DFT results

At the LAK level, Cd2STe [P4/mmm] shows a density of states within about 0.2 eV of the Fermi level of 0.102 states/eV per atom.
According to optB88-vdW, LiTiO2 [I4_1/amd] has a density of states within about 0.2 eV of the Fermi level of 0.322 states/eV per atom.
At the DFT (r2SCAN) level, GeTa2C2Sn [P3m1] ((0001) in-plane biaxial strain of +0.5%) shows a density of states within about 0.2 eV of the Fermi level of 0.488 states/eV per atom.
According to DFT-PBEsol, Ti2HfMoC4 [P2/m] (+3.6% uniaxial strain along [001], other dimensions held) has a density of states within about 0.2 eV of the Fermi level of 0.405 states/eV per atom.
According to r2SCAN+rVV10, MnFe4Pd5 [P2/m] has a density of states within about 0.2 eV of the Fermi level of 0.579 states/eV per atom, a spin polarisation near the Fermi level of -55.35 % and a largest spin moment on one atom of 3.926 μB.
At the r2SCAN+SOC level, SrZnOsO4 [I4mm] (P = 1.5 GPa) shows a density of states within about 0.2 eV of the Fermi level of 0.396 states/eV per atom.
At the RPBE level, zinc silicon diarsenide [P3m1] shows a density of states within about 0.2 eV of the Fermi level of 0.196 states/eV per atom and a mean Fermi velocity of 3.933 10⁵ m/s.
At the optB88-vdW level, Pt2NiSi6 [Immm] shows a density of states within about 0.2 eV of the Fermi level of 0.293 states/eV per atom.
According to vdW-DF-cx, V2MnRu [P4/mmm] has a density of states within about 0.2 eV of the Fermi level of 0.823 states/eV per atom and a mean Fermi velocity of 2.975 10⁵ m/s.
According to vdW-DF2, Ag2NiSn [P4/nmm] ((110) in-plane biaxial strain of +1%) has a density of states within about 0.2 eV of the Fermi level of 0.461 states/eV per atom.
According to DFT-PBE, KPb2SbF2 [P-6m2] (P = 2 GPa) has a density of states within about 0.2 eV of the Fermi level of 0.123 states/eV per atom.
According to DFT (LDA), a 2D sheet of MnFeSSe (uniaxial strain of -2.4% in the sheet plane, transverse to the shortest primitive vector) (remark: doubtful) has a density of states within about 0.2 eV of the Fermi level of 0.725 states/eV per atom, a spin polarisation near the Fermi level of -36.59 % and a largest spin moment on one atom of 1.761 μB.